Crystal; Symmetry; Case; Functional; Shortest Ar-Rh interatomic distance [Å]; Shortest Ar-Si interatomic distance [Å]; d(Ar–V_Si) with the vacancy at the nearest ideal Si site [Å]; Separation between the argon atom and the closest vacant rhodium lattice site [Å]
RhSi; Pnma; Ar migration by the interstitial mechanism, at rest Ar takes a site of Si and pushes that atom out, at the highest saddle for diffusion in three dimensions, Ar next to 3 Rh and 3 Si, host Rh/Si displaced off the lattice sites; r2SCAN meta-GGA; 2.30; 2.59; 1.06; 1.5